Simulation summary

- Ga8As5N3 (I4/mmm, No. 139): DFT (r2SCAN) (remark: doubtful: the cell and its end members may not have kept one structure) energy of mixing from GaN and GaAs in the Fm-3m structure 438.2 meV/atom